DFT results

At the r²SCAN+rVV10 level, the band of the bend of GeH bonded to Ge and two Si (2 modes per cell) at the reacting site after the step Si-H* + Hf(NEtMe)4 → Si-Hf(NEtMe)3* + HNEtMe on Si0.5Ge0.5(100)-(2×1) with the single dangling bond of every dimer atom passivated by H (1.2 nm² supercell) (remark: one random arrangement of the alloy; the product may have lower forms) shows a ν̃_harm of the band's lowest-wavenumber component of 560 cm^-1 and a highest harmonic frequency in the band of 573 cm^-1.
At the r²SCAN ΔSCF on r²SCAN+rVV10 geometries level, a surface Al atom (bonded to F and 3 N; 1.7 Å below the adsorbate-free surface's top heavy atom; one of 2 alike) beside intact adsorbed ZrCl4 on F/AlN(0001) at θ = 0.75 F per surface Al (surface coverage 1.00 nm⁻²) (remark: its lab check passed, but had no case like this; the slab has an unscreened polarization field; the slab's own field lowers the top's lines by roughly 0.55 eV against the substrate's; its calibration, in a metal, may not carry over; a bond of the surface opens) shows an Al 2p3/2 BE (vs. E_vac of the adsorbate-free surface, one-point calibration to experiment) of 79.73 eV.
At the HSE06+D3(BJ)//r²SCAN+rVV10 level, a cluster of 4 niobium atoms on hydroxylated monoclinic HfO2(-111) with 2.3 terminal OH per nm² and 2.3 bridging OH per nm² (lowest-energy isomer identified, without surface reaction) (remark: the same calculation in r2SCAN+rVV10 missed its lab check; rests on an intact structure that is metastable against reacting with the surface) shows an average adatom–adatom binding energy per atom of the cluster, isolated-adatom reference (positive = attractive) of 1.59 eV, an E_b = (E_slab + n E_atom − E_cluster/slab)/n of 4.38 eV and an E_frag (2 + 2 atoms, fragments adsorbed) of 2.49 eV.
According to LDA on PBEsol geometries, randomly distributed Ag_Ru substitutional defects in hexagonal Ru (P63/mmc) (N_defects/N_sites = 12.0/100) has an electronic density of states at the Fermi energy, N(E_F) of 0.88 states/(eV atom).
At the PBEsol ΔSCF on HSE06 geometries level, a Zr atom (bonded to 1 H at 1.90 Å and 6 O at 2.16 to 2.30 Å; bonded to the added H; 1.3 Å into the orthorhombic Hf0.5Zr0.5O2 from the interface) at an O vacancy with added 2 H (charge -2; 0.1 Å into the amorphous SiO2 from the interface) in a stack of o-Hf0.5Zr0.5O2(100) on a-SiO2 (remark: atoms' shifts narrowly missed their lab check; one small model of the interface; the alloy is an ordered stand-in) shows a ΔE_B(Zr 3d) relative to the same atom in the defect-free system of -1.98 eV, a Zr 3d initial-state shift referenced to the same atom without the defect of -1.57 eV and a final-state term of ΔE_B(Zr 3d) relative to the same atom in the defect-free model of -0.41 eV.
According to harmonic transition-state theory on rev-vdW-DF2, the reaction Mo((CH3)3CN)2(N(CH3)2)2* → Mo((CH3)3CN)(N(CH3)2)2* + (CH3)3CN* on Mo(110) precovered with 2.3 (CH3)3CN per nm² (1.75 nm² surface supercell) (remark: this method missed its lab check on clean surfaces' barriers; may be too fast, as any rise to the separated fragments isn't counted) has a lg(k_fwd/s⁻¹) at 200 °C of 2.2, a lg(k_fwd/s⁻¹) at 300 °C of 4.1 and a lg(k_fwd/s⁻¹) at 400 °C of 5.4.
At the DFT (r2SCAN) level, an O atom (bonded to 2 Ga and 1 Zn; 2.62 Å from the defect) at interstitial H (charge -1; as a hydroxyl; nearest metals Ga at 2.5 Å, Ga at 2.6 Å, Zn at 2.6 Å, Zn at 2.9 Å and Zn at 3.4 Å) in amorphous GaZnO_x (Ga/Zn = 1/1) (remark: not checked against measurements; a learned potential made the glass; metals trap two of the electrons; includes a lasting rearrangement of the glass; without the cell's charged background, about 0.2 eV higher per unit of positive charge; with the core hole its sign may differ) shows an O 1s binding energy shift without final-state effects, relative to the O average in the defect-free film of 0.20 eV and a ΔE_B(O 1s, initial state) with respect to the same site in the defect-free cell of 0.22 eV.
At the r²SCAN with semicore states level, a Zn atom (bonded to 4 O at 1.93 to 2.01 Å) in amorphous GaZnO_x (Ga/Zn = 1/5) (defect-free quenched configuration #3) (remark: such values missed their lab check; a learned potential made the glass) shows a zinc-67 quadrupolar coupling C_Q of 15.9 MHz.
According to optB86b-vdW on r²SCAN geometries, V on Nb's site in NbB2 (P6/mmm) has a V site moment, m(V) of 0 μ_B.
According to LAK on r²SCAN geometries, a Zn atom (neighbours O at 1.91, 2.04 and 2.16 Å; H at 1.65 Å; nearest metal Zn at 2.76 Å; 1.65 Å from the defect) at an O vacancy with one H 2.1 Å away (charge -1; as H on metal; the missing O was bonded to 1 Ga and 2 Zn; the metals nearest to the vacant site are Ga at 1.5 Å, Zn at 1.6 Å, Zn at 1.9 Å, Ga at 3.3 Å and Zn at 3.4 Å) in amorphous In-Ga-Zn-O (In:Ga:Zn = 1:1:4) (remark: such values missed their lab check; a learned potential made the glass; it may ionize in a larger cell; metals trap two of the electrons, and in HSE06 such forms are almost never as stable as charge +1) has a zinc-67 quadrupolar coupling C_Q of 29.7 MHz and a quadrupolar asymmetry parameter η_Q of 0.33.
According to DFT-PBEsol, the band of the antisymmetric deformation of CH3 bonded to Ir (2 modes per cell) at the reacting site before the step Me* → CH2* + H* (earlier: Me is adsorbed alone) on bare Ir(111) (1.0 nm² cell) (remark: not checked against measurements) has an out-of-plane IR intensity per cell of 0.0 km/mol.
At the level of a collision-limit estimate on r²SCAN-D4//PBE0-D3(BJ), the gas-phase reaction VO(OiPr)3 → VO(OiPr)2 + OiPr (remark: not checked against measurements) shows an upper bound on log10(k∞/s⁻¹) at 200 °C of -20.2, an upper bound on log10(k∞/s⁻¹) at 300 °C of -12.9 and an upper bound on log10(k∞/s⁻¹) at 400 °C of -7.7.
According to r²SCAN+rVV10, (001)-oriented polar orthorhombic Hf0.5Zr0.5O2 (space group Pca2_1) between short-circuited oxygen-terminated IrO2(100) electrodes (8 cation planes thick, ordered alloy, rutile IrO2 strained to fit the film, abrupt single-domain model, polarization counted from cubic fluorite, with 1/2 O added for each outermost cation at its top interface, polarized toward the top interface, at the interface that the polarization points away from) (remark: not checked against measurements; an electrode reconstructed) has a number of contacts from film Hf to electrode Ir, normalized by interface area of 6.3 per nm², a min. contact length (film Hf to electrode Ir) of 3.11 Å and an average Hf(film)–Ir(electrode) contact distance of 3.30 Å.
According to PW6B95-D3(BJ)//ωB97X-D3(BJ), the gas-phase silylation NbI5 + SiH2Cl2 → Nb(SiHCl2)I4 + HI (remark: not checked against measurements; an atom bridges the metal and another atom in the product) has a 298 K reaction enthalpy of 69.9 kJ/mol.
According to one-shot HSE06 on r²SCAN+rVV10 orbitals and geometries, a freestanding (100)-oriented antipolar Pbca Hf0.5Zr0.5O2 thin film with a thickness of 6 cation layers (Miller indices for a 10.0 × 5.2 × 5.1 Å cell, alternating Hf and Zr planes, 1 × (3 O → 2 N) per face per 27 Å² cell) (remark: not checked against measurements; the k-mesh can miss a band edge) has an ionization energy of the surface with the higher vacuum level of 7.11 eV, an ionization energy (IE) on the side with the lower vacuum energy of 5.76 eV, an electron affinity of the surface with the higher vacuum level of 3.76 eV, an E_vac − E_CBM on the side where the vacuum level is lower of 2.41 eV and a computed VBM–CBM gap (counting any surface states) of 3.3 eV.
At the r²SCAN + transition-state theory with a kT/h prefactor level, an N vacancy near the interface of pseudomorphic Al0.25Ga0.75N on GaN(0001) (0.9 Å into the GaN from interface 2, the N face, (000-1), of GaN against Al0.25Ga0.75N, total charge +1, reaction: the N vacancy + H2 → 2 H on its cations) (remark: one path at one site in one model; the H2 is bound to the site; not checked against measurements) shows a log10 of the ZPE-corrected reverse rate constant in s⁻¹ at 125 °C of -9.8 and a log10 of the ZPE-corrected reverse rate constant in s⁻¹ at 400 °C of -0.3.
According to DFT (r2SCAN), an additional atom of silver in hexagonal B2Hf (P6/mmm) (on a B site, having kicked out the B atom) has an Ag site moment, m(Ag) of 0 μ_B, a relaxation volume of 29.2 Å3, a closest Ag-B contact of 2.06 Å and a closest Ag-Hf contact of 2.64 Å.
At the DFT (r2SCAN) level, oxygen interstitial (O_i) in amorphous In2O3 (at a site where it rests at charge 0 as a peroxide ion, with O bonded to In at 2.20 Å, In at 2.49 Å, In at 2.58 Å, In at 2.65 Å, and O bonded to In at 2.21 Å, In at 2.27 Å, In at 2.31 Å) (remark: a learned potential made the glass; not checked against measurements, and a related check on crystals missed; a single hole may be bound too weakly; one site in one model; a lower form of another sort isn't counted) shows an effective Hubbard correlation energy U of the defect of -0.76 eV.
According to PBE0-D3(BJ)/SMD//B3LYP-D4, HF-induced splitting of SiH2(GeH3)-GeH3 (SiGe model cluster) at its Si–Ge bond under aqueous conditions (4 added explicit waters, c(etchant) = 1 mol/L, along the associative path) (remark: this method missed its lab check; the change with temperature is unreliable; a structure keeps a stray imaginary mode; ωB97M-V's barriers for Ge and SiGe are far above those from measured etch rates) has a common logarithm of the transition-state theory (TST) rate per bond per second in 1 molar etchant at 80 °C of -3.5.
According to r²SCAN on HSE06 geometries, a Fe substitutional on B in cubic BN (F-43m) (charge -1, spin 2, about D2d symmetry, nucleus: B with 4 N at 1.56 to 1.57 Å, 3.61 Å from the atom with the most spin, mean of 6 alike) (remark: in a test radical the isotropic part was over 25% off the all-electron value) has a ¹¹B Fermi contact term A_iso of -0.09 MHz and an axial part b of the boron-11 hyperfine tensor (where A∥ = a + 2b) of 0.52 MHz.
According to DFT-PBEsol, Al–Ti co-doped polar o-phase Hf0.5Zr0.5O2 (Pca2_1) with Al on 6.25% and Ti on 3.12% of cation sites, compensated by vacancies on 1.56% of O sites (cell and ions relaxed to zero stress, single Zr15Hf14Al2TiO63 SQS cell, single-domain state, 1 along the long axis, 3 along P measured from the fluorite phase) (remark: not checked against measurements; uncertain, as one strain is very soft) has a piezo coefficient d33 of -1.8 pm/V, a piezo coefficient d31 of -3.9 pm/V, a piezo coefficient d32 of -2.4 pm/V, a piezo coefficient d15 of -4.4 pm/V and a piezo coefficient d24 of 15.1 pm/V.
At the RPBE//rev-vdW-DF2 level, the elementary step Pt(cod)(ads) + O(ads) → Pt(cyclo[CH2CH2CHCHCH2CHCHCH])(ads) + OH(ads) on Pt(111) (cod: 1,5-cyclooctadiene) (remark: this method puts whole depositions too far uphill) shows an energy change of the surface reaction, each species adsorbed on its own of 0.76 eV.
At the DFT (r2SCAN) level, a Zn atom (bonded to 4 O; 3.82 Å from the defect) at an O vacancy holding one H (charge +1; as H on metal; the missing O was bonded to 1 In and 2 Zn; nearest metals Zn at 1.8 Å, Zn at 1.9 Å, In at 2.4 Å, In at 3.4 Å and Zn at 3.5 Å) in amorphous InZnO_x (In/Zn = 1/1) (remark: such values missed their lab check; a learned potential made the glass) shows a zinc-67 quadrupolar coupling C_Q of 17.3 MHz and a quadrupolar asymmetry parameter η_Q of 0.58.
According to ωB97X-D3(BJ), the abstraction reaction SiH2I2 + CF3 → SiHI2 + CHF3 in the gas phase has an entropy of reaction at 298 K and 1 bar of 4.3 J/(mol K) and a zero-point energy correction to the reaction enthalpy of 10.5 kJ/mol.